First-principles data

Task: estimate the rev-vdW-DF2 result for YBiS2Se (P2/m).
Answer: calculated E_gap 1.22 eV

Q: What does DFT-HSE06 give for Sr4SbPBr2 (I-4m2) (at 4 GPa)?
A: The calculated E_gap is 1.39 eV.

Task: estimate the r2SCAN+D3(BJ)-ATM result for ε1-Cu3Ge (Pmmn) (-0.5% uniaxial strain along [001]).
Answer: calculated E_gap 0.00 eV

Q: What does DFT-r2SCAN give for LaYO3 (P3m1)?
A: The calculated E_gap is 4.48 eV.

Task: estimate the r2SCANh result for CaHgI2 (R-3m).
Answer: calculated E_gap 4.26 eV

Q: What does DD-r2SCANH give for Cd2MgTe3 (Imm2)?
A: The calculated E_gap is 2.52 eV.

Task: estimate the DFT-PBEsol result for K6O2Te (P-31m).
Answer: calculated E_gap 0.99 eV

Q: What does DFT-r2SCAN give for HfTiNb2Ge2 (I4mm)?
A: The calculated E_gap is 0.00 eV.

Task: estimate the optB88-vdW result for LiAgZnSiSe4 (I-4).
Answer: calculated E_gap 1.03 eV

Q: What does optB88-vdW give for Ca4N2HI (R-3m)?
A: The calculated E_gap is 2.18 eV.

Q: What does DFT-HSE06 give for cubic antiperovskite Ca3SnO (+0.75% equibiaxial strain in (111))?
A: The calculated E_gap is 0.41 eV.

Q: What does r2SCAN+D3(BJ)-ATM+SOC give for Cs3Ag3As2 (R-3m)?
A: The calculated E_gap is 1.67 eV.

Q: What does DFT-r2SCAN give for MoPd2Zn (I4/mmm)?
A: The calculated E_gap is 0.00 eV.

Task: estimate the evGW@r2SCAN result for Bi3SbO2Se4 (Cm).
Answer: calculated E_gap 1.56 eV

Q: What does DFT-PBEsol give for ScInN2 (P4/nmm) (-1.5% biaxial strain in the (001) plane)?
A: The calculated E_gap is 0.29 eV.

Q: What does DFT-HSE06 give for CdCN2 (R-3m) (+3.6% shear strain between [11-20] and [1-100])?
A: The calculated E_gap is 3.59 eV.

Q: What does HSE06+D3(BJ) give for VF2Cl2 (P2/c) (under 4.5 GPa pressure)?
A: The calculated E_gap is 1.87 eV.

Task: estimate the HSEsol result for Hf2Sn (Cmmm) (+1% equibiaxial strain in (100)).
Answer: calculated E_gap 0.00 eV

Task: estimate the DFT-HSE06 result for Li2SiS3 (Imm2).
Answer: calculated E_gap 2.66 eV

Task: estimate the HSE06+D3(BJ) result for CuC4N2H4Cl2 (C2/m) (at 6 GPa).
Answer: calculated E_gap 2.59 eV

Task: estimate the DFT-PBEsol result for CdGeBi2 (I-42d).
Answer: calculated E_gap 0.00 eV

Task: estimate the HSEsol result for YTeCl (P4/nmm).
Answer: calculated E_gap 1.18 eV

Task: estimate the DFT-HSE06 result for PdPtGe (F-43m).
Answer: calculated E_gap 0.00 eV

Task: estimate the DFT-r2SCAN result for Ir2PtCuAl4 (C222).
Answer: calculated E_gap 0.00 eV